Computed values

scandium arsenide (ScAs) in #194, V_Sc⁰, 32-atom cell, Sc-rich
functional: mBEEF
remark: doubtful: it includes the strain energy of another functional's geometry
formation energy: 5.62 eV